Calculated properties

crystal  case  method  remark  BE(B 1s) relative to E_vac of the surface prior to adsorption (single-line experimental calibration) [eV]
Si(100)-(2×1):H,OH with one of each on every dimer and all OH along the same edge of the row  B atom (bonded to 3 C, and to O of the surface) of intact adsorbed BMe3, adsorbate coverage of 0.85 per nm²  r2SCAN ΔSCF on r2SCAN+rVV10 geometries  its lab check passed, but had no case like this; the surface is metastable, as it has a lower form  193.50